| formula | space group | case | theory | result |
|---|---|---|---|---|
| Sc3GaO | Cmcm, no. 63 | - | r²SCAN | average DOS within approximately ±0.4 eV of the Fermi level 0.630 states/eV per atom; Voigt–Reuss–Hill shear modulus 75.94 GPa; Hill Young's modulus EH 184.4 GPa; νH 0.214; polycrystalline longitudinal elastic wave velocity vl 6.888 km s⁻¹; S-wave velocity of the polycrystalline material 4.155 km s⁻¹ |
| PtSnNb2S8 | - | atomically thin sheet | optB88-vdW | average DOS within approximately ±0.4 eV of the Fermi level 0.327 states/eV per atom |